Simulation summary

Task: estimate the DFT-r2SCAN result for Al4AgBa3 in Pmmn, No. 59.
Answer: 5p orbital population per Ba atom (occupied states) 6.0, barycentre of the filled part of the Ba 5p band referenced to the Fermi energy -14.06 eV, 4d orbital population per Ag atom (occupied states) 9.8, barycentre of the filled part of the Ag 4d band referenced to the Fermi energy -5.28 eV, 3p orbital population per Al atom (occupied states) 2.7 and barycentre of the filled part of the Al 3p band referenced to the Fermi energy -1.78 eV

Q: What does DFT-r2SCAN give for MnTi4 in I4/m, No. 87?
A: The spectral reflectance R(λ) at 450 nm is 58 %, the spectral reflectance R(λ) at 550 nm is 54 %, the spectral reflectance R(λ) at 633 nm is 54 % and the spectral reflectance R(λ) at 650 nm is 53 %.

Task: estimate the DFT-r2SCAN result for MnB2 in Pmmn, No. 59.
Answer: 3d orbital population per Mn atom (occupied states) 5.8, barycentre of the filled part of the Mn 3d band referenced to the Fermi energy -2.59 eV, 2p orbital population per B atom (occupied states) 2.5 and barycentre of the filled part of the B 2p band referenced to the Fermi energy -4.91 eV

Q: What does DFT-r2SCAN give for Ga8Mg3 in C2/m, No. 12?
A: The 4s orbital population per Ga atom (occupied states) is 1.2, the barycentre of the filled part of the Ga 4s band referenced to the Fermi energy is -5.93 eV, the 4p orbital population per Ga atom (occupied states) is 2.3 and the barycentre of the filled part of the Ga 4p band referenced to the Fermi energy is -3.79 eV.

Task: estimate the DFT-r2SCAN result for Al3Ho2Si2 in C2/m, No. 12.
Answer: EFG tensor eigenvalue Vzz for Si 2.00 ×10²¹ V/m² and EFG asymmetry parameter η at the Si site 0.60

Task: estimate the r2SCAN+rVV10 shifted to the HSE06 gap result for GaInBa2S5 in Cmc2_1, No. 36.
Answer: computed energy difference ΔE (absorption onset minus band gap) 0.35 eV, direct absorption onset at α = 10 μm⁻¹ 3.77 eV, direct absorption coefficient at 589 nm 0.00 per μm and ideal solar conversion efficiency of a 0.5 micron thick PV cell without phonon-assisted absorption 4.4 %

Q: What does DFT-r2SCAN give for IrSr3C4 in C2/m, No. 12 (remark: metallic, and in good metals electrons carry most of the heat)?
A: The K/G is 2.41, the longitudinal acoustic velocity is 4.09 km/s, the shear sound velocity is 2.11 km/s, the Debye velocity is 2.37 km/s, the Debye temperature θD is 264 K and the amorphous limit of the lattice thermal conductivity is 0.65 W/m-K.

Q: What does DFT-r2SCAN give for GaCa2Si in Amm2, No. 38?
A: The average volume per atom is 25.0 Å^3/atom.

Q: What does r2SCAN+rVV10 give for Tl2Pb3USe6 in C2/m?
A: The 6s orbital population per Tl atom (occupied states) is 1.9, the mean energy of the filled thallium 6s states measured from the valence band edge is -4.33 eV, the 6p orbital population per Tl atom (occupied states) is 1.0, the 6s orbital population per Pb atom (occupied states) is 1.9, the mean energy of the filled lead 6s states measured from the valence band edge is -7.40 eV and the 6p orbital population per Pb atom (occupied states) is 1.6.

Q: What does DFT-r2SCAN give for AlBa3N3 in P6_3/m, No. 176?
A: The effective mass of conduction electrons within the a–b plane is 0.24 m₀ and the electron effective mass along the c axis is 0.65 m₀.

Q: What does DFT-r2SCAN give for Ga3CoY2 in Cm, No. 8?
A: The magnetic moment per atom is 0.00 μ_B/atom.

Task: estimate the r2SCAN+rVV10 result for ZnHPO4·H2O in P-1, No. 2.
Answer: modulus of rigidity 23.6 GPa, modulus of elasticity in tension 62.1 GPa, negative ratio of transverse to axial strain 0.32, density ρ 3.18 g cm⁻³, incompressibility K 56.3 GPa and A^U 0.98